First-principles data

ruthenium monoaluminide in #221, B_i diffusion, at the top of the highest barrier on the 3D diffusion pathway, 4 Ru and 1 Al neighboring B by DFT-r2SCAN -> lower vibrational energy ħω of B perpendicular to the migration path (host atoms fixed) 48 meV, ħω of B (stiffer of two modes perpendicular to the path, fixed host) 124 meV